{"formula": "gaseous Se(SiMe3)2", "case": "name: bis(trimethylsilyl)selenium", "xc": "binary-encounter-Bethe (BEB) theory on Hartree-Fock orbitals with an ωB97M-V threshold", "remark": "not checked against measurements", "electron-impact ionization rate constant (Maxwellian EEDF, T_e = 2 eV) [m³/s]": 9.3e-16, "electron-impact ionization rate constant (Maxwellian EEDF, T_e = 3 eV) [m³/s]": 6.6e-15, "electron-impact ionization rate constant (Maxwellian EEDF, T_e = 5 eV) [m³/s]": 4e-14, "electron-impact ionization rate constant (Maxwellian EEDF, T_e = 10 eV) [m³/s]": 2e-13}